Ca₂AgSi in #11 by r2SCAN -> states at the Fermi level per eV per atom of its element (Ca 3d) 0.40, states at the Fermi level per eV per atom of its element (Ag 4d) 0.042, states at the Fermi level per eV per atom of its element (Si 3p) 0.79
Pd₂Zn₁₃ in #12 by r2SCAN -> field gradient Vzz (Pd) -1.19 ×10²¹ V/m², field gradient's asymmetry (Pd) 0.47, quadrupole coupling size (Pd) 19.0 MHz, highest NQR line (Pd) 5.49 MHz
CsNaNpBr₆ in #163 by r2SCAN+rVV10 -> energy above hull 47 meV/atom, cohesive energy 3.52 eV/atom, density 3.92 g/cm³, formation energy with spin-orbit coupling -1.772 eV/atom
Mg₅PtAu₄ in #123 by r2SCAN -> shear modulus 28.2 GPa, Young's modulus 77.3 GPa, Poisson ratio 0.37, density 10.7 g/cm³, hydrostatic bulk modulus 98.9 GPa, universal anisotropy index 7.1
TiRhPt₃ in #12 by r2SCAN -> colour CIELAB (L*) 84, colour CIELAB (a*) -1, colour CIELAB (b*) -2, colour CIELAB (C*) 2
La2Pt4ZnSi3 in P-4m2 by r2SCAN -> elastic constant (C11) 223 GPa, elastic constant (C12) 84.6 GPa, elastic constant (C13) 125 GPa, elastic constant (C33) 210 GPa, elastic constant (C44) 61.3 GPa, elastic constant (C66) 10.6 GPa
Hf₃Zr₃AlSb₂ in #189 by r2SCAN -> interband ε2 (0.5 eV) 36, interband ε2 (0.75 eV) 32, interband ε2 (1 eV) 32, interband ε2 (1.25 eV) 38, interband ε2 (1.5 eV) 34, interband ε2 (2 eV) 21
PaRu₃Ga₂ in #164 by r2SCAN -> nearest neighbours (Ru–Ga) 2.54 Å, nearest neighbours (Pa–Ru) 2.67 Å
Pb4SBr6 in Cm by r2SCAN+rVV10 -> energy above hull 23 meV/atom, cohesive energy 3.18 eV/atom, density 6.63 g/cm³, formation energy with spin-orbit coupling -0.867 eV/atom
KCu₂Sc₃Se₆ in #12 by HSE06 -> computed band gap 1.5 eV
Li4RhIrGa2 in P-4m2 by r2SCAN -> colour CIELAB (L*) 84, colour CIELAB (a*) -1, colour CIELAB (b*) 5, colour CIELAB (C*) 5
AgZrO(PO₄) in #15 by r2SCAN -> electron density of states mass 0.57 m_e, effective density of conduction states at 300 K 1.1e+19 per cm³, distance to the next conduction band 0.32 eV, hole mass 11 m_e, hole density of states mass 13 m_e, effective density of valence states at 300 K 1.1e+21 per cm³
Tl₂U₃O₈(IO₃)₄ in #2 by r2SCAN -> electron mass (along a) 13 m_e
HfPd₆Sb in #123 by r2SCAN -> unscreened plasma energy of free electrons 3.44 eV, least unscreened plasma energy over polarisations 2.71 eV, lowest plasmon 9.67 eV, sunlight absorbed by an opaque piece 44 %, daylight through a 10 nm film 16 %, width of hyperbolic range 0.00 eV
TiNbAuGa in #47 by r2SCAN -> permittivity at 633 nm (ε1) -0.98, permittivity at 633 nm (ε2) 16
Na4La3CeS8 in R-3m by r2SCAN+rVV10 -> electron mass (in the ab plane) 1.2 m_e, electron mass (along c) 0.97 m_e